Si(111) with a monolayer of H (one on each outermost Si atom), etch step (*Si)SiI3 → *SiI + SiI2(g) (SiI2 leaving), computational cell spanning 1.15 nm² in the surface plane by HSE06-D3(BJ)//r2SCAN+rVV10 (remark: r2SCAN+rVV10 missed its lab check on barriers) → activation barrier 1.52 eV, ΔE_overall (maximum of later-state minus earlier-state energy, incl. desorption) 1.89 eV
amorphous SiO₂ with an areal OH density of 4.1 groups/nm², reaction O-H* + O-ZrCl3* → (O)2ZrCl2* + HCl (later ligand exchange; following O-H* + ZrCl4 → O-ZrCl3* + HCl; the grafted Zr is bonded to one O and one OH of the surface), cell cross-section 1.45 nm² parallel to the surface by ωB97M-V//r2SCAN+rVV10 with a CCSD(T) cluster correction (remark: r2SCAN+rVV10 missed its lab check on barriers; a higher saddle may lie on the way; one patch of a glass that a learned potential made; the saddle may be that of another motion) → reaction barrier 0.57 eV, reverse activation barrier measured from the adsorbed final state 0.02 eV, ΔE‡_overall, largest rise from any state to a subsequent one, desorption step included 0.80 eV